Crystal, Space group, Theory, Formation energy referenced to the I-4 phases of BeCd4S5 and BeHg4S5 [meV atom⁻¹]
BeCdHg3S5, "P1, #1", DFT (PBEsol), 0.300